Task: estimate the r2SCAN result for rhombohedral Pt2AgZn in R-3m, no. 166.
Answer: interband ε2 (3 eV) 10 and interband ε2 (5 eV) 6.6

Task: estimate the r2SCAN result for tetragonal MgHfIrPt in I-4m2, no. 119.
Answer: interband ε2 (0.5 eV) 30, interband ε2 (0.75 eV) 37, interband ε2 (1 eV) 31, interband ε2 (1.25 eV) 29, interband ε2 (1.5 eV) 27 and interband ε2 (2 eV) 17

Q: What does r2SCAN give for Nb2CuSn in P4/mmm?
A: The interband ε2 (3 eV) is 16 and the interband ε2 (5 eV) is 15.

Task: estimate the r2SCAN result for orthorhombic La2Y3Ag3 in Immm, no. 71.
Answer: interband ε2 (3 eV) 7.4 and interband ε2 (5 eV) 4.5

Task: estimate the r2SCAN+rVV10 result for tetragonal GdZrSb in I4/mmm, no. 139.
Answer: interband ε2 (0.5 eV) 35, interband ε2 (0.75 eV) 32, interband ε2 (1 eV) 23, interband ε2 (1.25 eV) 21, interband ε2 (1.5 eV) 17 and interband ε2 (2 eV) 13

Q: What does r2SCAN give for CaNiAs2 in Cmcm?
A: The interband ε2 (0.5 eV) is 75, the interband ε2 (0.75 eV) is 38, the interband ε2 (1 eV) is 24, the interband ε2 (1.25 eV) is 16, the interband ε2 (1.5 eV) is 13 and the interband ε2 (2 eV) is 11.

Q: What does r2SCAN give for tetragonal Nb4Ru4Ir in I4/mmm, no. 139?
A: The interband ε2 (0.5 eV) is 100, the interband ε2 (0.75 eV) is 60, the interband ε2 (1 eV) is 38, the interband ε2 (1.25 eV) is 39, the interband ε2 (1.5 eV) is 46 and the interband ε2 (2 eV) is 32.

Task: estimate the r2SCAN result for La5NiGe2 in Pbam.
Answer: interband ε2 (3 eV) 14 and interband ε2 (5 eV) 7.5

Task: estimate the r2SCAN result for tetragonal TiNi2Pd in P4/mmm, no. 123.
Answer: interband ε2 (3 eV) 26 and interband ε2 (5 eV) 7.8

Q: What does r2SCAN give for Ir5Zn2GeB2 in P4/mbm?
A: The interband ε2 (0.5 eV) is 38, the interband ε2 (0.75 eV) is 29, the interband ε2 (1 eV) is 25, the interband ε2 (1.25 eV) is 19, the interband ε2 (1.5 eV) is 17 and the interband ε2 (2 eV) is 19.

Task: estimate the r2SCAN result for SrLa3Ir8 in R3m.
Answer: interband ε2 (3 eV) 14 and interband ε2 (5 eV) 9.4

Task: estimate the r2SCAN result for orthorhombic Cr2CoB2 in Cmmm, no. 65.
Answer: interband ε2 (3 eV) 18 and interband ε2 (5 eV) 11

Q: What does r2SCAN give for hexagonal Ti2CS in P6_3/mmc, no. 194?
A: The interband ε2 (0.5 eV) is 59, the interband ε2 (0.75 eV) is 49, the interband ε2 (1 eV) is 36, the interband ε2 (1.25 eV) is 28, the interband ε2 (1.5 eV) is 17 and the interband ε2 (2 eV) is 14.

Q: What does r2SCAN give for hexagonal Au2ZnGa2 in P6_3/mmc, no. 194?
A: The interband ε2 (3 eV) is 12 and the interband ε2 (5 eV) is 4.5.

Q: What does r2SCAN give for orthorhombic V5AlC2 in Immm, no. 71?
A: The interband ε2 (0.5 eV) is 72, the interband ε2 (0.75 eV) is 58, the interband ε2 (1 eV) is 39, the interband ε2 (1.25 eV) is 32, the interband ε2 (1.5 eV) is 26 and the interband ε2 (2 eV) is 24.

Task: estimate the r2SCAN result for tetragonal FeNiPt6 in P4/mmm, no. 123.
Answer: interband ε2 (0.5 eV) 92, interband ε2 (0.75 eV) 85, interband ε2 (1 eV) 69, interband ε2 (1.25 eV) 49, interband ε2 (1.5 eV) 38 and interband ε2 (2 eV) 31

Task: estimate the r2SCAN result for Nb6Mo5Ga in Immm.
Answer: interband ε2 (0.5 eV) 84, interband ε2 (0.75 eV) 76, interband ε2 (1 eV) 60, interband ε2 (1.25 eV) 47, interband ε2 (1.5 eV) 44 and interband ε2 (2 eV) 32

Q: What does r2SCAN give for hollandite-type KRu4O8?
A: The interband ε2 (3 eV) is 2.7 and the interband ε2 (5 eV) is 4.6.

Task: estimate the r2SCAN result for orthorhombic Y2PdAuGa4 in Amm2, no. 38.
Answer: interband ε2 (0.5 eV) 36, interband ε2 (0.75 eV) 27, interband ε2 (1 eV) 32, interband ε2 (1.25 eV) 36, interband ε2 (1.5 eV) 30 and interband ε2 (2 eV) 21

Task: estimate the r2SCAN result for rhombohedral BaMgPdGa in R3m, no. 160.
Answer: interband ε2 (0.5 eV) 53, interband ε2 (0.75 eV) 38, interband ε2 (1 eV) 26, interband ε2 (1.25 eV) 14, interband ε2 (1.5 eV) 12 and interband ε2 (2 eV) 7.4

Task: estimate the r2SCAN+rVV10 result for PdZr2Se6 in C2/m.
Answer: interband ε2 (3 eV) 8.7 and interband ε2 (5 eV) 9.3

Task: estimate the r2SCAN result for cubic Ba6Ni25S27 in Pm-3m, no. 221.
Answer: interband ε2 (0.5 eV) 53, interband ε2 (0.75 eV) 31, interband ε2 (1 eV) 19, interband ε2 (1.25 eV) 11, interband ε2 (1.5 eV) 9.8 and interband ε2 (2 eV) 8.8

Q: What does r2SCAN give for Y3Ru2Zn4 in C2/m?
A: The interband ε2 (3 eV) is 12 and the interband ε2 (5 eV) is 5.9.

Q: What does r2SCAN give for orthorhombic CaRhGe2 in Cmcm, no. 63?
A: The interband ε2 (0.5 eV) is 43, the interband ε2 (0.75 eV) is 28, the interband ε2 (1 eV) is 30, the interband ε2 (1.25 eV) is 22, the interband ε2 (1.5 eV) is 15 and the interband ε2 (2 eV) is 13.